Simulation summary

| Compound | Space group | Method | Net moment [μB/atom] |
|---|---|---|---|
| Hg$_{2}$GeBi$_{4}$ | Pm, no. 6 | r²SCAN+rVV10 | 0.00 |
| AlSnAsO$_{4}$ | P2$_{1}$/m, no. 11 | r²SCAN+rVV10 | 0.00 |
| Ba$_{2}$LaSnTe$_{2}$ (barium lanthanum tin telluride) | P-3m1, no. 164 | r²SCAN | 0.00 |
| Co-Rh compound CoRh$_{2}$ | Immm, no. 71 | r²SCAN | 1.28 |